Calculated properties

1. HfZrCo2B6 (C2/m): PBEsol cell volume per atom 9 Å³ per atom
2. AlGaTa2O8 (Cm): PBEsol (remark: doubtful) directionally averaged hole effective mass (harmonic mean) 2.954 m₀